Simulation summary

Crystal  Case  Theory  Remark  Isotropic component of the ¹⁷⁷Hf hyperfine tensor [MHz]  Axial part (A∥ − A_iso)/2 of the ¹⁷⁷Hf hyperfine tensor [MHz]
monoclinic HfO2  point defect Ir_Hf, charge 0, spin 1/2, about C1 symmetry, nucleus: Hf with 7 O at 2.05 to 2.29 Å, 3.35 Å from the atom with the most spin  HSE06 hybrid DFT  hardly checked against measurements for such a metal; the isotropic part lacks core polarization  12.0  0.81